CuAu-ordered Ga2AsP (P-4m2), (112) surface, against: water; DD-RSH-CAM, as a correction to r2SCAN; depth of the valence band maximum below the vacuum level from DD-RSH-CAM 5.49 eV; EA (DD-RSH-CAM) 3.58 eV